{"compound": "Li3RhO4", "space_group": "Cmmm", "system": "ε_biax = +1% in the (010) plane", "method": "PET-OMat-S (machine-learned potential)", "maximum zone-centre phonon frequency ω_max of the modelled cell [cm⁻¹]": 627.8, "strain energy per atom [meV atom⁻¹]": 0.882, "mean in-plane stress (negative in compression) [GPa]": 1.537}
{"compound": "Ga3AlSb3As", "space_group": "Pm", "method": "r²SCAN", "maximum zone-centre phonon frequency ω_max of the modelled cell [cm⁻¹]": 334.3, "ΔH_mix relative to Ga3AlAs4 (Pm) and Ga3AlSb4 (Pm) [meV atom⁻¹]": 34.71}
{"compound": "CuAgHgSnS4", "space_group": "I-4", "method": "r²SCAN", "maximum zone-centre phonon frequency ω_max of the modelled cell [cm⁻¹]": 334.0, "ΔH_mix relative to Cu2HgSnS4 (I-42m) and Ag2HgSnS4 (I-42m) [meV atom⁻¹]": -2.272}
{"compound": "Ta3AsP2", "space_group": "Fdd2", "method": "r²SCAN", "maximum zone-centre phonon frequency ω_max of the modelled cell [cm⁻¹]": 406.8}
{"compound": "LaAl", "space_group": "P21/m", "method": "MACE-MPA-0 (machine-learned potential)", "maximum zone-centre phonon frequency ω_max of the modelled cell [cm⁻¹]": 262.8}
{"compound": "FeRuPt4", "space_group": "Cmmm", "method": "HSE06", "remark": "doubtful", "maximum zone-centre phonon frequency ω_max of the modelled cell [cm⁻¹]": 250.9}
{"compound": "Cs2Be2Br3Cl3", "space_group": "P1", "method": "r²SCAN", "maximum zone-centre phonon frequency ω_max of the modelled cell [cm⁻¹]": 608.8, "ΔH_mix relative to CsBeCl3 (C2/m) and CsBeBr3 (C2/m) [meV atom⁻¹]": -2.347}
{"compound": "PdGeS4", "space_group": "P-1", "method": "rVV10", "maximum zone-centre phonon frequency ω_max of the modelled cell [cm⁻¹]": 331.3}
{"compound": "Sn3Pb2S2Se3", "space_group": "Imm2", "method": "PBEsol", "remark": "doubtful: differences from other cells or methods may come from unequal k-meshes, smearings or other settings", "maximum zone-centre phonon frequency ω_max of the modelled cell [cm⁻¹]": 199.3}
{"compound": "LiAgNb2O6", "space_group": "R3", "method": "PBEsol", "maximum zone-centre phonon frequency ω_max of the modelled cell [cm⁻¹]": 868.0}
{"compound": "LiCuSi4P6", "space_group": "Cm", "method": "r²SCAN", "maximum zone-centre phonon frequency ω_max of the modelled cell [cm⁻¹]": 529.1, "ΔH_mix relative to CuSi2P3 (Imm2) and LiSi2P3 (Imm2) [meV atom⁻¹]": 5.676}
{"compound": "ZrO2", "space_group": "C2/m", "method": "PET-OMat-S+D3(BJ) (machine-learned potential)", "maximum zone-centre phonon frequency ω_max of the modelled cell [cm⁻¹]": 803.7}
{"compound": "BaSrCu4O4", "space_group": "I-4m2", "method": "rigid-ion Morse (force field)", "remark": "doubtful: it relaxed to a cell whose proportions differ from the given one's by over 8%", "maximum zone-centre phonon frequency ω_max of the modelled cell [cm⁻¹]": 663.5, "ΔH_mix relative to BaCu2O2 (I41/amd) and SrCu2O2 (I41/amd) [meV atom⁻¹]": 11.37}
{"compound": "Cu2ZnSiSe4", "space_group": "Pmn21", "method": "HSE06", "maximum zone-centre phonon frequency ω_max of the modelled cell [cm⁻¹]": 430.0}
{"compound": "γ-H4NBr", "space_group": "P4/nmm", "method": "r2SCAN+D3(BJ)", "maximum zone-centre phonon frequency ω_max of the modelled cell [cm⁻¹]": 3268}
{"compound": "NaLiO2", "space_group": "P-6m2", "method": "r2SCAN+D3(BJ)-ATM", "maximum zone-centre phonon frequency ω_max of the modelled cell [cm⁻¹]": 741.2}
{"compound": "rhombohedral lanthanum gallate", "space_group": "R-3c", "method": "r²SCAN", "maximum zone-centre phonon frequency ω_max of the modelled cell [cm⁻¹]": 718.9}
{"compound": "Cs2AlVTe4", "space_group": "C2", "method": "r²SCAN", "maximum zone-centre phonon frequency ω_max of the modelled cell [cm⁻¹]": 325.2, "highest spin moment of any atom [Bohr magnetons]": 2.036, "ΔH_mix relative to CsVTe2 (C2/c) and CsAlTe2 (C2/c) [meV atom⁻¹]": 1.664}
{"compound": "CsRbCa2AsSb", "space_group": "P4mm", "method": "r²SCAN", "maximum zone-centre phonon frequency ω_max of the modelled cell [cm⁻¹]": 237.2, "ΔH_mix relative to Cs2Ca2AsSb (P4mm) and Rb2Ca2AsSb (P4mm) [meV atom⁻¹]": 3.181}
{"compound": "TeSeO4", "space_group": "Pmc2_1", "method": "SevenNet-0+D3(BJ) (machine-learned potential)", "remark": "doubtful: it relaxed to a cell whose proportions differ from the given one's by over 8%", "maximum zone-centre phonon frequency ω_max of the modelled cell [cm⁻¹]": 823.0, "ΔH_mix relative to SeO2 (Pmc21) and TeO2 (Pmc21) [meV atom⁻¹]": -3.206}
{"compound": "RbTaOIBr3", "space_group": "P1", "method": "r2SCAN+D3(BJ)", "maximum zone-centre phonon frequency ω_max of the modelled cell [cm⁻¹]": 563.5, "ΔH_mix relative to RbTaOBr4 (C2) and RbTaOI4 (C2) [meV atom⁻¹]": 7.126}
{"compound": "Mg3BeTe4", "space_group": "P-43m", "method": "PBEsol", "maximum zone-centre phonon frequency ω_max of the modelled cell [cm⁻¹]": 407.8, "ΔH_mix relative to BeTe (F-43m) and MgTe (F-43m) [meV atom⁻¹]": 37.73}
{"compound": "Hf3ZrPd2", "space_group": "P4mm", "method": "PET-MAD-S 1.6 (machine-learned potential)", "maximum zone-centre phonon frequency ω_max of the modelled cell [cm⁻¹]": 186.5}
{"compound": "Sn2O3", "space_group": "P21/c", "method": "r²SCAN", "maximum zone-centre phonon frequency ω_max of the modelled cell [cm⁻¹]": 647.7}